Calculations on H$_{2}$O$_{2}$ adsorbed on Si(100)-(2×1) with one OH and one H per dimer, all OH on the same side of the row (intact molecule, surface coverage 0.85 nm^-2) with rev-vdW-DF2//r²SCAN+rVV10 (remark: not checked against measurements; at best metastable, as a reacted form is lower in r2SCAN+rVV10) yield an electronic adsorption energy ΔE$_{ads}$, exothermic negative of -0.72 eV.
With ωB97M-V//r²SCAN+rVV10, we obtain for Sr(C5Me5)2 adsorbed on α-cristobalite SiO2(101) with 4.9 single silanols per nm² (intact molecule, surface coverage 0.61 nm^-2) (remark: the same calculation in r2SCAN+rVV10 missed its lab check; at best metastable, as a reacted form is lower in r2SCAN+rVV10) an electronic adsorption energy ΔE$_{ads}$, exothermic negative of -1.43 eV.
With r²SCAN+rVV10, we obtain for HF/a-Al$_{2}$O$_{3}$ (7.2 F nm⁻²) (intact molecule, surface coverage 0.90 nm^-2) (remark: not checked against measurements; one small patch, and a learned potential made the glass; the surface is metastable, as it has a lower form; at best metastable, as a reacted form is lower in r2SCAN+rVV10; a bond of the surface opens) an electronic adsorption energy ΔE$_{ads}$, exothermic negative of -1.00 eV.
Calculations on the N$_{2}$H$_{4}$ adsorption complex on clean Pt(111) (intact molecule, surface coverage 0.94 nm^-2) with rev-vdW-DF2 (remark: the same calculation in r2SCAN+rVV10 missed its lab check) yield an electronic adsorption energy ΔE$_{ads}$, exothermic negative of -1.52 eV.
Calculations on cyclo[C(CHCH$_{3}$)CHCHCHCH] on Si-terminated IrSi(011) (axes b < a < c) with rev-vdW-DF2 (remark: this method missed its lab check) yield an adsorbate binding energy (negative = attractive) of -2.26 eV and an E$_{form}$ using CH$_{4}$ gas and H$_{2}$ gas as references of 6.02 eV.
With RPBE//rev-vdW-DF2, we obtain for BH$_{3}$/Mo(110) (remark: the same calculation in rev-vdW-DF2 missed its lab check) an adsorbate binding energy (negative = attractive) of -2.44 eV.
With r²SCAN+rVV10, we obtain for W(CO)6 adsorbed on fluorinated monoclinic HfO2(001), with 7.6 bridging F per nm² (coverage 0.95 per nm², intact) (remark: not checked against measurements; one of several forms of this termination; the surface is metastable, as it has a lower form) an electronic adsorption energy ΔE$_{ads}$, exothermic negative of -1.01 eV.
With optB88-vdW//rev-vdW-DF2, we obtain for CH$_{3}$OH/Ru(10-11) (remark: the same calculation in rev-vdW-DF2 missed its lab check) an adsorbate binding energy (negative = attractive) of -0.85 eV and a ΔE$_{form}$ with CH$_{4}$, H$_{2}$O and H$_{2}$ gases as the energy reference of 0.30 eV.
Calculations on tricarbonyl(2,3-dimethylbutadiene)ruthenium adsorbed on 4H-SiC(0001), with one OH on each top Si atom (intact molecule, surface coverage 1.02 nm^-2) with ωB97M-V//r²SCAN+rVV10 (remark: not checked against measurements; an idealized termination) yield an electronic adsorption energy ΔE$_{ads}$, exothermic negative of -0.67 eV.
Calculations on atomic O adsorbed on fluorinated bixbyite In2O3(111), with 3.4 bridging F per nm² (0.56 adsorbates per nm²) with rev-vdW-DF2//r²SCAN+rVV10 (remark: not checked against measurements; a bond of the surface opens) yield an electronic adsorption energy ΔE$_{ads}$, exothermic negative of -2.30 eV and an adsorption energy relative to ½ O$_{2}$ of 0.79 eV.
With r²SCAN+rVV10//rev-vdW-DF2, we obtain for Rh(acac)(cod) adsorbed on Rh(111) (acac: acetylacetonate, cod: 1,5-cyclooctadiene) (remark: the same calculation in rev-vdW-DF2 missed its lab check; the slab's lower magnetic state isn't used) an adsorbate binding energy (negative = attractive) of -3.38 eV and an E$_{form}$ using solid Rh and CH$_{4}$, H$_{2}$O and H$_{2}$ gases as references of 11.78 eV.
Calculations on atomic Cl adsorbed on β-Si3N4(0001) with 6.0 F and 6.0 NH per nm² (0.67 adsorbates per nm²) with RPBE-D3//r²SCAN+rVV10 (remark: not checked against measurements; the gap nearly closes, so it's sensitive to the cell and method) yield an electronic adsorption energy ΔE$_{ads}$, exothermic negative of -0.52 eV and an adsorption energy relative to ½ Cl$_{2}$ of 0.77 eV.
Calculations on Ti(OMe)4 adsorbed on Si0.5Ge0.5(100)-(2×1), with one H on each dimer atom (intact molecule, surface coverage 0.82 nm^-2) with ωB97M-V//r²SCAN+rVV10 (remark: not checked against measurements; one random arrangement of the alloy; counts from the monomer, though the vapour can be largely dimers) yield an electronic adsorption energy ΔE$_{ads}$, exothermic negative of -0.69 eV.
With rev-vdW-DF2, we obtain for EtCOOH adsorbed on bare Cu(111) (intact molecule, surface coverage 1.14 nm^-2) (remark: the same calculation in r2SCAN+rVV10 missed its lab check) an electronic adsorption energy ΔE$_{ads}$, exothermic negative of -0.54 eV.
With r²SCAN+rVV10, we obtain for WCl$_{6}$ adsorbate on a clean TiO$_{2}$(101) substrate (anatase phase) (intact molecule, surface coverage 0.86 nm^-2) (remark: not checked against measurements; at best metastable, as a reacted form is lower in r2SCAN+rVV10) an electronic adsorption energy ΔE$_{ads}$, exothermic negative of -0.79 eV.
Calculations on N2H4 adsorbed on bare Ir(111) (coverage 0.98 per nm², intact) with rev-vdW-DF2 (remark: the same calculation in r2SCAN+rVV10 missed its lab check) yield an electronic adsorption energy ΔE$_{ads}$, exothermic negative of -1.64 eV.
Calculations on EtSH adsorbed on TiN(111), with a full layer of NH in the places of the next N (intact molecule, surface coverage 1.08 nm^-2) with r²SCAN+rVV10 (remark: not checked against measurements; an idealized termination) yield an electronic adsorption energy ΔE$_{ads}$, exothermic negative of -0.43 eV.